Crystal; System; Functional; Remark; Result
clean InP(110); "surface In atom (bonded to 3 P, and to O of the adsorbate; 0.5 Å below the adsorbate-free surface's top heavy atom) beside intact adsorbed MeOH, adsorbed at a surface density of 0.68 × 10¹⁴ per cm²"; r2SCAN ΔSCF on r2SCAN+rVV10 geometries; its lab check passed, but had no case like this; "In 3d5/2 BE shift from the substrate signal 0.12 eV; In 3d5/2 BE shift from the substrate line (initial-state part only) -0.15 eV; In 3d5/2 core-level shift from the substrate line (final-state part only) 0.27 eV"
Si0.5Ge0.5(100) with Si–OH and Ge–H on every dimer, alternating sides along the dimer row; "In atom (in C2H6In; bonded to 2 C, and to O and Ge of the surface) of reacted InMe3 (split into C2H6In (on Ge and O) and CH3 (on Si)), adsorbed at a surface density of 0.82 × 10¹⁴ per cm²"; HSE06 ΔSCF on r2SCAN+rVV10 geometries; "not checked against measurements; one random arrangement of the alloy; other products may be lower"; core-level shift (CLS) of In 3d5/2 relative to indium coordinated by 3 C in a free trimethylindium molecule -1.65 eV
bare Ir(111) surface; "In atom (in Cl2In; bonded to 2 Cl, and to 3 Ir of the surface) of reacted InCl3 (split into Cl2In (on Ir) and Cl (on Ir)), adsorbed at a surface density of 0.98 × 10¹⁴ per cm²"; RPBE ΔSCF on r2SCAN+rVV10 geometries; "not checked against measurements; other products may be lower"; In 3d5/2 binding energy shift relative to In bonded to 3 Cl in gas-phase InCl3, with the work function of the adsorbate-free surface added -3.76 eV
bare In0.5Ga0.5As(110); "surface In atom (bonded to 3 As; 0.7 Å below the surface's top heavy atom; one of 3 alike)"; PBEsol ΔSCF on r2SCAN+rVV10 geometries; "its lab check passed, but had no case like this; the alloy is an ordered stand-in"; In 3d5/2 BE shift from the substrate signal 0.31 eV
bare Mo(110) surface; "In atom (in CH3In; bonded to C, and to 4 Mo of the surface) of reacted InMe3 (split into CH3In (on Mo) and 2 × CH3 (on Mo)), adsorbed at a surface density of 0.89 × 10¹⁴ per cm²"; PBEsol ΔSCF on r2SCAN+rVV10 geometries; "not checked against measurements; other products may be lower"; core-level In 3d5/2 binding-energy shift (relative to In bonded to 3 C in gaseous InMe3, after adding the adsorbate-free surface's work function) -2.24 eV
bare amorphous InGaZnO4; "surface In atom (bonded to 4 O, and to I of the adsorbate; 1.1 Å below the adsorbate-free surface's top heavy atom) beside intact adsorbed SiH2I2, coverage 0.86 per nm²"; PBEsol ΔSCF on r2SCAN+rVV10 geometries; "its lab check passed, but had no case like this; one small patch, and a learned potential made the glass; at best metastable, as a reacted form is lower"; In 3d5/2 BE shift from the substrate signal -0.30 eV
hydroxylated bixbyite In2O3(111) surface with 3.4 bridging OH groups per nm²; "surface In atom (bonded to 5 O, and to O of the adsorbate; 1.7 Å below the adsorbate-free surface's top heavy atom; one of 2 alike) beside the adsorbed product of the step O-H* + MoO2Cl2 → O-MoO2Cl* + HCl, adsorbed at a surface density of 0.56 × 10¹⁴ per cm²"; HSE06 ΔSCF on r2SCAN+rVV10 geometries; "its lab check passed, but had no case like this; the product may have lower forms"; In 3d5/2 BE shift from the substrate signal 0.33 eV